First-principles data

LDA run on monoclinic Sn4S2TeSe in #6, under biaxial strain of -2.4% in the (001) plane (remark: doubtful: the gap is so narrow that the bands may be inverted) finished: electron effective mass m* = 0.30 m₀